First-principles data

* K<sub>3</sub>Nb<sub>3</sub>V<sub>2</sub>O<sub>14</sub> [P-3m1]: r2SCAN magnetic moment 0.00 μB/atom